DFT results

Crystal; Space group; Case; Method; Remark; Result
La₂Pd₄AgSi₃; P4̄m2, no. 115; lithium replacing palladium (site 2 of 3), 1 in every 16 substituted; r²SCAN; -; substitution energy 1.07 eV
Fe₂CuAl₂Ga; I4/mmm, no. 139; -; SevenNet-0 (machine-learned potential); -; formation energy per atom -0.26 eV/atom
Ca₃MgPd₈; Cm, no. 8; neutral carbon interstitial, pure-element reservoirs, 36-atom supercell; HSE06; doubtful: it includes the strain energy of another functional's geometry; E_f 2.16 eV
Cd4P7Te; P1; far pair; r²SCAN-L; -; "calculated largest energy gap near the Fermi level 0.348 eV; calculated energy separation between the highest filled and lowest empty states 0.348 eV"
ScNb₂Rh₉; P4/mmm, no. 123; neutral niobium-on-rhodium antisite defect (site 4 of 4), pure-element reservoirs, 48-atom supercell; r²SCAN; -; E_f 0.47 eV
(110) Mg₄Sc₃Ag surface; P4/mmm, no. 123; film thickness 12.3 Å; SevenNet-l3i5 (machine-learned potential); -; γ_surf 0.75 J/m^2
NbCo4Ni; F-43m; -; r²SCAN-L; -; "D(E) averaged from about 0.4 eV below to about 0.4 eV above EF 1.302 states/eV per atom; spin polarisation of the electronic states near the Fermi level -60.98 %; largest on-site spin moment 1.418 Bohr magnetons"
MgSnBr₆; R3̄, no. 148; -; r²SCAN; -; volume per atom 28.8 Å³ per atom
Y3Pt; Pnma; (100) surface, 3.5 Å film; r²SCAN; -; "mean nearest-neighbor separation 2.845 Å; separation of the film's two opposite outermost atomic planes 3.069 Å; minimum atomic pair distance r_min 2.810 Å"
La₂CuZnSi₂; P6̄m2, no. 187; -; r²SCAN; -; formation energy per atom -0.69 eV/atom
Ni3AsS; -; (010) film, about 13 Å thick (on the ordered crystal's own axes), with Te for the outermost S; r²SCAN; -; workfunction 4.43 eV
delafossite CuInO2; R-3m; Hf substituting for In, 1 in 7; r²SCAN; -; "cell length a 3.325 Å; unit-cell parameter c 17.43 Å; mean dopant-site bond length (CN = 6) 2.099 Å; ΔV_atom/V_atom 1.095 %"
orthorhombic tungsten diphosphide; -; zinc replacing tungsten, 1 in every 12 substituted; PBEsol; -; D(E) averaged from about 0.4 eV below to about 0.4 eV above EF 0.223 states/eV per atom
RuCu2O5; C2/m; neutral O vacancy (1-fold site), 32-atom cell; r²SCAN; -; D(E) averaged from about 0.4 eV below to about 0.4 eV above EF 0.538 states/eV per atom
cubic Yb₄As₃; -; strontium replacing ytterbium, 1 in every 16 substituted; PET-OMat-S (machine-learned potential); -; substitution energy 0.62 eV
Li₂NiCuO₄; P2/m, no. 10; -; r²SCAN; -; "cell length a 4.980 Å; cell parameter along the b axis 2.761 Å; unit-cell parameter c 5.042 Å"